Formula & Space group & Functional & Density [g/cm³] & Energy above competing phases [meV/atom] & States at Fermi level [per eV per atom] \\
\hline
Pt3 S4 & R$\bar{3}$m, No. 166 & vdW-DF-cx & 9.75 & 63 & 0.32 \\